When substitutional As at the Si site 0.7 Å below the Si/Ti-terminated TiSi(210) surface (axes b < c < a) is calculated with rev-vdW-DF2 (remark: this method missed its lab check on pure metals), the formation energy of substitutional As at the Si site relative to AsH$_3$(g) − 3/2 H$_2$(g) and Si(s) is -1.15 eV and the segregation energy ΔE$_{seg}$ referenced to a like site 5.0 Å beneath the surface (negative values favour this site) is -0.57 eV.
We ran RPBE on rescaled rev-vdW-DF2 geometries on a single indium solute atom on a substitutional site 4.6 Å below the (110) surface of niobium (remark: the same calculation in rev-vdW-DF2 missed its lab check on pure metals) and found that its formation energy of substitutional In at the Nb site relative to InH$_3$(g) − 3/2 H$_2$(g) and Nb(s) is -1.77 eV.
We ran rev-vdW-DF2 on arsenic incorporated at one Si lattice site 4.2 Å beneath the TaSi$_2$(10$\bar{1}$2) surface (Si-terminated) (remark: this method missed its lab check on pure metals) and found that its formation energy of substitutional As at the Si site relative to AsH$_3$(g) − 3/2 H$_2$(g) and Si(s) is -0.36 eV.
When a single silicon solute atom on a substitutional site 5.2 Å below the (111) surface of molybdenum is calculated with BEEF-vdW on rescaled rev-vdW-DF2 geometries (remark: the same calculation in rev-vdW-DF2 missed its lab check on pure metals), the formation energy of substitutional Si on the Mo site (referenced to the elemental solids) is -0.11 eV.
We ran BEEF-vdW on rescaled rev-vdW-DF2 geometries on Ge in place of one Si atom in the top plane of the Co/Si-terminated CoSi(100) surface (remark: the same calculation in rev-vdW-DF2 missed its lab check on pure metals; the clean slab may be magnetic) and found that its formation energy of substitutional Ge on the Si site (referenced to the elemental solids) is 0.19 eV.
We ran r2SCAN+rVV10 on rescaled rev-vdW-DF2 geometries on Ru in place of one Si atom 2.1 Å below the Ru/Si-terminated CsCl-type RuSi(110) surface (remark: the same calculation in rev-vdW-DF2 missed its lab check on pure metals) and found that its formation energy of substitutional Ru on the Si site (referenced to the elemental solids) is 2.78 eV and its segregation energy ΔE$_{seg}$ referenced to a like site 4.2 Å beneath the surface (negative values favour this site) is -0.31 eV.
When N in place of one Cu atom 4.1 Å below the Cu(111) surface (N relaxes off the site) is calculated with r2SCAN+rVV10 on rescaled rev-vdW-DF2 geometries (remark: the same calculation in rev-vdW-DF2 missed its lab check on pure metals), the formation energy of substitutional N at the Cu site relative to NH$_3$(g) − 3/2 H$_2$(g) and Cu(s) is 3.69 eV.
We ran BEEF-vdW on rescaled rev-vdW-DF2 geometries on substitutional W at the Ir site 0.6 Å below the Si-terminated IrSi(011) surface (indexed with b < a < c) (remark: the same calculation in rev-vdW-DF2 missed its lab check on pure metals) and found that its formation energy of substitutional W on the Ir site (referenced to the elemental solids) is 2.18 eV and its segregation energy ΔE$_{seg}$ referenced to a like site 3.5 Å beneath the surface (negative values favour this site) is 0.44 eV.
We ran RPBE on rescaled rev-vdW-DF2 geometries on As-substituted Rh(100) (one host atom replaced in the top layer) (remark: the same calculation in rev-vdW-DF2 missed its lab check on pure metals) and found that its formation energy of substitutional As at the Rh site relative to AsH$_3$(g) − 3/2 H$_2$(g) and Rh(s) is -1.88 eV and its segregation energy ΔE$_{seg}$ referenced to a like site 3.7 Å beneath the surface (negative values favour this site) is -1.51 eV.
When substitutional Ga at a top-layer Si site of the Si-terminated Mo$_3$Si(110) surface is calculated with rev-vdW-DF2 (remark: this method missed its lab check on pure metals), the formation energy of substitutional Ga at the Si site relative to GaH$_3$(g) − 3/2 H$_2$(g) and Si(s) is -1.13 eV and the segregation energy ΔE$_{seg}$ referenced to a like site 3.2 Å beneath the surface (negative values favour this site) is -0.17 eV.
We ran RPBE on rescaled rev-vdW-DF2 geometries on gallium incorporated at one Si lattice site 0.4 Å beneath the NbSi$_2$(10$\bar{1}$2) surface (Si-terminated) (remark: the same calculation in rev-vdW-DF2 missed its lab check on pure metals) and found that its formation energy of substitutional Ga at the Si site relative to GaH$_3$(g) − 3/2 H$_2$(g) and Si(s) is -1.03 eV and its segregation energy ΔE$_{seg}$ referenced to a like site 4.1 Å beneath the surface (negative values favour this site) is -0.47 eV.
We ran r2SCAN+rVV10 on rescaled rev-vdW-DF2 geometries on H substituting for one Al atom at a depth of 4.7 Å in Al-terminated θ-CuAl$_2$(001) (H sits at the side of the vacancy, whose formation is included) (remark: the same calculation in rev-vdW-DF2 missed its lab check on pure metals) and found that its substitution energy (H taken from gaseous ½ H2, Al returned to solid Al) is 1.43 eV.